DFT-PBEsol run on As2 Sn2 Sr1 (R-3m), ε_biax = +1.6% in the (0001) plane, all other strains zero finished: energy relative to the unstrained cell = 5.362 meV/atom, mean in-plane stress, positive in tension = 1.952 GPa
CHGNet 0.3.0 (machine-learned potential) run on alpha-BiFeO3, biaxially strained by -1.5% in the (0001) plane finished: energy relative to the unstrained cell = 3.643 meV/atom, mean in-plane stress, positive in tension = -3.003 GPa
PET-MAD-S 1.6 (machine-learned potential) run on Cr1 Mo1 N2 (P-3m1), biaxially strained by -1.5% in the (0001) plane finished: energy relative to the unstrained cell = 7.637 meV/atom, mean in-plane stress, positive in tension = -9.906 GPa
DFT-PBE run on 3C-SiC (F-43m), biaxially strained by +2% in the (001) plane finished: energy relative to the unstrained cell = 10.88 meV/atom, mean in-plane stress, positive in tension = 8.120 GPa
GFN1-xTB (tight binding) run on ordered PbSe0.4Te0.6 (C2/m), biaxially strained by -0.5% in the (001) plane finished: energy relative to the unstrained cell = 0.798 meV/atom, mean in-plane stress, positive in tension = -0.916 GPa
SevenNet-l3i5 (machine-learned potential) run on Se1 Te2 Zn3 (I-4m2), uniaxial [001] strain of +2.4% finished: energy relative to the unstrained cell = 1.517 meV/atom, uniaxial stress, positive in tension = 0.757 GPa
PET-OMAD-S (machine-learned potential) run on C, sheet, +2.4% uniaxial strain in its plane, at right angles to a shortest lattice vector finished: energy relative to the unstrained cell = 15.23 meV/atom, uniaxial stress, positive in tension = 7.668 N/m
DFT-PBE run on Ni3Pb2S2 (R-3m), +3% biaxial strain in the (0001) plane (remark: doubtful) finished: energy relative to the unstrained cell = 8.017 meV/atom
DFT-r2SCAN run on ordered AlP0.5As0.5 (R3m), biaxially strained by +2.4% in the (0001) plane finished: energy relative to the unstrained cell = 13.80 meV/atom, mean in-plane stress, positive in tension = 4.143 GPa
rev-vdW-DF2 run on ordered W0.5Mo0.5S0.75Te1.25 (Pm), biaxially strained by -1.2% in the (001) plane finished: energy relative to the unstrained cell = 4.162 meV/atom, mean in-plane stress, positive in tension = -2.422 GPa
PET-OMat-S (machine-learned potential) run on ordered Hf0.5Ti0.5TaNbC3 (P3m1), uniaxial [0001] strain of +2.4%, laterally clamped finished: energy relative to the unstrained cell = 9.224 meV/atom, uniaxial stress, positive in tension = 10.70 GPa
DFT-PBE run on hexagonal WN (P-6m2), uniaxial [1-100] strain of +3.6% (remark: doubtful) finished: energy relative to the unstrained cell = 20.39 meV/atom